Computed values

gurimite (Ba3V2O8) by DFT (r2SCAN) -> total magnetic moment per atom 0.00 μB per atom
intermetallic Zr2Co3Ga(10-12) surface (space group #194) by RPBE -> CO adsorption energy (RPBE) -2.17 eV
intermetallic Ta7Mo5 (space group #123) by DFT (r2SCAN) -> volume per atom 16.9 A^3/atom
In15BSb16 (space group Cm) by r2SCAN+rVV10 -> total magnetic moment per atom 0.00 μB per atom
Hg5TeSe4 (space group R3m) by r2SCAN+rVV10 -> calculated bandgap 0.00 eV
calcium zinc vanadium oxide Ca7ZnV8O16 (space group #12) by DFT (r2SCAN) -> calculated density 4.65 g/cc, energy relative to competing phases 96 meV per atom, cohesive energy 5.69 eV per atom
yttrium tin sulfide Y12Sn5S28 (space group #1) by r2SCAN+rVV10 -> bulk modulus K 66 GPa
Sc2CO (space group R-3m), (10-17) surface by r2SCAN+rVV10 -> surface energy σ 1.81 J m-2